Computed values

Calculations on the H-vacancy pair (H<sub>i</sub>–V<sub>B</sub>) in h-boron nitride [P6<sub>3</sub>/mmc, No. 194] (at the measured lattice, charge 0, spin 1, about C2v symmetry, nucleus: H with 1 N at 1.02 Å, part of the defect, 1.96 Å from the atom with the most spin) with HSE yield a ¹H Fermi contact coupling of -8.14 MHz, an axial component b of the ¹H hyperfine tensor (with A∥ = a + 2b) of 9.90 MHz, a site spin magnetisation (Voronoi-cell integration) of 0.089 electrons, an integrated s spin density inside the atomic PAW sphere of -0.004 electrons and a PAW-sphere p spin population of the atom of 0.011 electrons.

Calculations on surface-bound Mo(NH<sub>3</sub>)(OH) on (001)-oriented, Mo/N-terminated beta-phase Mo<sub>2</sub>N with rev-vdW-DF2 yield a q<sub>Bader</sub>(ads) of 0.01 e, a ΔΦ upon adsorption (1 adsorbate per 1.08 nm²) of -0.97 eV and a highest-frequency harmonic mode of the adsorbate of 3557 1/cm.

Calculations on Ru at a substitutional site (Ru<sub>Ge</sub>) in diamond-cubic germanium [Fd-3m, No. 227] (uncharged defects, concentration 1×10^20 cm^-3) with HSE06 (partly with r2SCAN force constants) + T-matrix and Boltzmann transport (remark: the same calculation in r2SCAN missed its lab check; from a small supercell, whose images affect the defect strongly) yield a phononic thermal conductivity k<sub>ph</sub> at 200 K of 75.7 W/(m·K), a phononic thermal conductivity k<sub>ph</sub> at 400 K of 38.9 W/(m·K) and a phononic thermal conductivity k<sub>ph</sub> at 600 K of 26.3 W/(m·K).

With transition-state theory on HSE06-D3(BJ)//r2SCAN+rVV10, we obtain for the reaction Ru(tmm)(CO)3 → Ru(tmm)(CO)2* + CO (Ru(tmm)(CO)3 = tricarbonyl(trimethylenemethane)ruthenium) at a full inhibitor layer of trimethoxy(propyl)silane (bound by Si(nPr)(OMe)3 + H* → SiC5H13O2* + CH4O; 1.6 per nm²), less one molecule per cell, on amorphous Ta<sub>2</sub>O<sub>5</sub> with 4.7 OH per 100 Å² of surface (1.27 nm² slab cell, gas phase at 10 Pa) (remark: not checked against measurements; an unconfirmed saddle; one patch of a glass that a learned potential made; the slab has a lower form; with estimated vibrations) a log10 of the net rate per site in s⁻¹ at 150 °C, ignoring competing reactions of -11.8, a log10 of the net rate per site in s⁻¹ at 250 °C, ignoring competing reactions of -9.7 and a log10 of the net rate per site in s⁻¹ at 350 °C, ignoring competing reactions of -8.3.